[r2SCAN+rVV10] vacuum-separated ZrO2 (100) slab containing 6 cation layers and constructed from the monoclinic structure (space group P21/c), with 2 × (O added as a peroxide) on each face per 28 Å² cell (remark: not checked against measurements): Δd_1,2/d_bulk (cation layers counted from the surface, average of both surfaces) = 2.3 %, Δd_2,3/d_bulk (cation layers counted from the surface, average of both surfaces) = 0.1 %, Δd_3,4/d_bulk (cation layers counted from the surface, average of both surfaces) = 0.4 %
[r2SCAN+rVV10] a free-standing (010) film of 6 cation layers cut from polar orthorhombic (Pca21) Hf0.5Zr0.5O2, polar axis c, Hf and Zr in alternate planes, with 1 HF taken up on each face per 27 Å² cell (remark: not checked against measurements): Δd_1,2/d_bulk (cation layers counted from the surface, average of both surfaces) = -1.3 %, Δd_2,3/d_bulk (cation layers counted from the surface, average of both surfaces) = 0.2 %, Δd_3,4/d_bulk (cation layers counted from the surface, average of both surfaces) = -0.5 %
[r2SCAN+rVV10] a free-standing (001) film of 4 cation layers cut from polar orthorhombic (Pca21) HfO2, polar axis c, bare, faces named by its polarization as cut (remark: this method missed its lab check; the film left that phase as it relaxed, and what it became depends on the search): interlayer relaxation between cation layers 1 and 2 relative to the bulk (numbered from the positive polar surface) = 8.7 %, interlayer relaxation between cation layers 2 and 3 relative to the bulk (numbered from the positive polar surface) = 10.6 %, interlayer relaxation between cation layers 3 and 4 relative to the bulk (numbered from the positive polar surface) = 8.7 %